Computed values

DFT-r2SCAN predicts that In$_2$AsN in P$\bar{4}$m2 has an energy of mixing from InAs and InN in the F-43m structure of 211.9 meV/atom.